Calculated properties

Task: estimate the r²SCAN+U result for V<sub>3</sub>O<sub>5</sub>B (P2<sub>1</sub>2<sub>1</sub>2).
Answer: shortest B–O distance 1.38 Å and shortest V–O distance 1.96 Å

Q: What does r²SCAN+U give for CrZnMg<sub>14</sub>O<sub>16</sub> (Pmmm)?
A: The shortest Mg–O distance is 2.01 Å, the shortest Cr–O distance is 2.08 Å and the shortest Zn–O distance is 2.09 Å.